Calculated properties

V interstitial in a-Si3N4, ground-state site in each structural model, averaged over models by r2SCAN+rVV10 on r2SCAN geometries (remark: not checked against measurements; a learned potential made the glass; the guest binds to a flaw of the glass in some cells; charge or spin leaves the guest in some cells; inside a band) → (4+/3+) transition level above the valence band -0.78 eV
zinc-blende Si0.5Ge0.5, (B_Ge–V_Ge) defect complex, atomically ordered alloy, net magnetization 1 μB/cell (q = 0), 0 μB/cell (q = -1) by r²SCAN (remark: the same atoms are lower as another defect; the spin is unsure; this method missed its lab check) → (0/−) acceptor level above the valence band 0.23 eV, (0/−) acceptor level below the conduction band 0.55 eV
alpha-alumina, Al_i center, total magnetization (μB): 1 for q = 0, 0 for q = -1, metastable minimum for q = -1 by HISS (remark: this method missed its lab check) → (0/−) acceptor level above the valence band 8.25 eV, (0/−) acceptor level below the conduction band 1.19 eV
extra tungsten atom in amorphous SiOₓ where x = 1.5, ground-state site in each structural model, averaged over models by r²SCAN (remark: not checked against measurements; the glass is a bond-switching model; charge or spin leaves the guest in some cells; inside a band) → (3+/2+) triple donor level above the valence band -1.13 eV
ordered ZnSe0.25S0.75 (P-43m, cubic), vanadium dopant on a Zn site, atomically ordered alloy by r2SCAN with HSE06 band edges (remark: less sure for a partly filled d or f shell; the host's gap may be too narrow; this method missed its lab check) → (+/0) donor level above the valence band 1.76 eV, (+/0) donor level below the conduction band 1.27 eV
wurtzite beryllium oxide (P63mc, hexagonal), H_i center, total magnetic moment 1 μB for q = 0 and 0 μB for q = -1 by HISS (remark: one charge is never the lowest (negative U); this method missed its lab check) → (0/−) acceptor level above the valence band 5.42 eV, (0/−) acceptor level below the conduction band 5.42 eV
quartz (silica) (P3221, trigonal), (Ge_Si–H_i) defect complex, total magnetic moment 1 μB for q = 0 and 0 μB for q = -1 by HISS (remark: it has rearranged away from the named sites; one charge is never the lowest (negative U); this method missed its lab check) → (0/−) acceptor level above the valence band 5.28 eV, (0/−) acceptor level below the conduction band 3.69 eV
beta-gallium oxide, Se_O center, O site surrounded by 4 Ga atoms averaging 2.01 Å away, m_tot(q = +6) = 0 μB, m_tot(q = +5) = 1 μB by HSE06 (remark: it has rearranged away from the named sites; one charge is never the lowest (negative U); an unsure charge correction) → (6+/5+) transition level above the valence band 1.32 eV, (6+/5+) transition level below the conduction band 2.89 eV
WO3 (P21/c), Y on W's site by r2SCAN with HSE06 band edges (remark: less sure for a partly filled d or f shell; the host's gap is unsure; the carriers probably lie mostly on the host's atoms) → (−/3−) transition level above the valence band 1.47 eV, (−/3−) transition level below the conduction band 1.64 eV
ordered inverse spinel zinc orthostannate (P4122, tetragonal), P_Sn center by r2SCAN with HSE06 band edges + a hydrogenic model with r2SCAN's band mass (remark: the host's gap may be too narrow; this method missed its lab check) → (+/0) donor level above the valence band 3.24 eV, (+/0) donor level below the conduction band 0.03 eV
vanadium on Zr's site in free-standing monolayer ZrNCl (β) by rev-vdW-DF2 (remark: such values missed their lab check) → (+/0) donor level above the valence band 1.41 eV, (+/0) donor level below the conduction band 0.51 eV, (+1/0) charge transition level relative to the vacuum level -5.47 eV, (0/−) acceptor level above the valence band 1.99 eV, (0/−) acceptor level below the conduction band -0.07 eV, (0/-1) charge transition level relative to the vacuum level -4.89 eV
YAG (YAG), Pd_Al center, 16a site, CN = 6 (O), d_avg = 1.92 Å by DD-RSH-CAM (remark: less sure for a partly filled d or f shell; the host's gap may be too wide) → (+/0) donor level above the valence band 3.62 eV, (+/0) donor level below the conduction band 4.46 eV, (0/−) acceptor level above the valence band 4.00 eV, (0/−) acceptor level below the conduction band 4.08 eV, (−/2−) double acceptor level above the valence band 6.46 eV, (−/2−) double acceptor level below the conduction band 1.62 eV
rutile tin dioxide, Os_Sn center, total magnetization (μB): 0 for q = +2, 1 for q = +1, metastable minimum for q = +1 by r²SCAN (remark: this method missed its lab check) → (2+/+) double donor level above the valence band 0.52 eV, (2+/+) double donor level below the conduction band 1.25 eV
3R-MoS2 (R3m), interstitial Ag by HSE06 (remark: a lower state may be missing; a less sure level; may be too deep; less sure for a partly filled d or f shell; this method missed its lab check) → (+/0) donor level above the valence band 1.20 eV, (+/0) donor level below the conduction band 0.10 eV
freestanding 2H-phase WSe2 monolayer with one W atom replaced by Ta under 4% in-plane biaxial tension by rev-vdW-DF2 (remark: such values missed their lab check) → (+/0) donor level above the valence band -0.26 eV, (+/0) donor level below the conduction band 1.35 eV, (+1/0) charge transition level relative to the vacuum level -5.68 eV, (0/−) acceptor level above the valence band 0.44 eV, (0/−) acceptor level below the conduction band 0.65 eV, (0/-1) charge transition level relative to the vacuum level -4.98 eV
rock-salt lead selenide (Fm-3m, cubic), As_i center by G0W0 from r2SCAN + r2SCAN+rVV10 relaxation energies (remark: a lower state may be missing; spin-orbit coupling matters here, and is left out; not converged with the cell's size; not checked against measurements) → (+/−) transition level above the valence band 0.50 eV